Simulation summary

| crystal | symmetry | system | theory | softest optical mode frequency at q = 0 (negative if unstable) [1/cm] |
|---|---|---|---|---|
| GaInS2Se | Cmc2_1, No. 36 | -2.25% [010] uniaxial strain | r2SCAN+D3(BJ) | 42.10 |